[r2SCAN+rVV10] UO2(O2)·4H2O (space group C2/c): rigidity modulus = 12.9 GPa, modulus of elasticity in tension = 33.6 GPa, Poisson coefficient = 0.30, crystal density = 3.90 g/cm^3, B = 23.7 GPa, elastic anisotropy index Aᵁ = 2.6; vs measured: density = 3.58 g/cm³ (studtite)